DFT results

crystal; symmetry; case; method; remark; result
CuInSn(100) surface; P4/nmm; 9.0 Å film; LDA; doubtful: it includes the strain energy of another functional's geometry; surface energy 0.75 J/m²
HfTiSi2O8; Pm; -; DD-RSH-CAM; -; "theoretical widest gap near the Fermi level 5.038 eV; theoretical gap between filled and empty levels 5.038 eV"